According to HSE12s, TaAl₂C₂ (C2/c, #15) has a DOS within ~0.4 eV of E_F of 0.220 states/eV per atom.